Compound, Symmetry, Functional, Mass density [g/cc], Cohesion energy [eV/atom], N(E_F) [per eV per atom]
Hf2Ru4BeAs, P4/mmm, DFT-r2SCAN, 12.01, 6.07, 0.54